DFT results

According to r2SCAN meta-GGA, a Si dangling bond (backed by three N) with added S near the interface of SiO2 on Si3N4 (6.8 Å into the amorphous Si3N4 from interface 1) (remark: one site in one model; a metastable level in HSE06; the glass itself may hold the carrier; a lower structure may be missing; the passivant also bonds to other atoms; the same calculation in HSE06 missed its lab check) has a -1/-2 CTL referenced to the VBM of amorphous Si3N4 of 2.69 eV.